Calculations on the surface reaction Ru(CH2CHCH2)2* + O* ⟶ Ru(CH2CHCH2)(CH2CCH2)* + OH* on the Ru(0001) slab with rev-vdW-DF2 (remark: this method puts whole depositions too far uphill) yield a surface reaction energy ΔE, each adsorbate in its own cell of 0.32 eV.